Computed values

## monoclinic In6GaAlN8 (Pm, no. 6), at 12 GPa
PBE results
remark: doubtful: the gap is so narrow that the bands may be inverted
electron band mass: 0.05 m₀

## Si2GeSn (Pmma), +1.6% uniaxial strain along [100]
GFN1-xTB (tight binding) results
E(ε) − E(0): 1.388 meV per atom
applied uniaxial stress (σ > 0 for tension): 1.254 GPa

## monoclinic TaNbO5 (P2/m, no. 10)
HSE06@PBE results
calculated direct gap Eg,dir: 3.820 eV

## tetragonal ZrWO5 (I4mm, no. 107)
PBEsol results
remark: doubtful
hole effective mass mh* harmonically averaged over directions: 1.547 m₀